Computed values

When ZrTiSnS6 (space group P3m1) (-1% uniaxial strain along [11-20]) is calculated with r²SCAN+D3(BJ), the calculated band gap is 0.69 eV.
We ran HSE06+BSE on Rb2CdCl4 (space group I4/mmm) and found that its binding energy of the lowest direct exciton is 0.857 eV, its energy of the lowest bright exciton is 4.112 eV and its refractive index at 589 nm with excitons is 1.822.